Computed values

| Formula | System | Functional | Remark | ²⁵Mg principal hyperfine coupling constant of smallest magnitude [MHz] | Principal value of A(²⁵Mg) with the second-largest magnitude [MHz] | ²⁵Mg principal hyperfine coupling constant of largest magnitude [MHz] |
|---|---|---|---|---|---|---|
| rock salt magnesia | pair made of a vacancy on the magnesium sublattice and substitutional nitrogen on the oxygen site (VMg–NO), charge -2, spin 1/2, about C4v symmetry, nucleus: Mg with 5 O at 2.05 to 2.18 Å and 1 N at 2.09 Å, 2.09 Å from the atom with the most spin, mean of 4 alike | hybrid DFT (HSE06) | the isotropic part lacks core polarization | 3.45 | 4.07 | 4.21 |